DFT results

Crystal, Symmetry, System, Method, Calculated band gap [eV], lab value
NbRh, "P4/mmm, tetragonal", (100) in-plane biaxial strain of +1.6%, HSE06, 0.00, "unstrained NbRh (L1_0, P4/mmm): band gap = 0 eV (a metal, no gap)"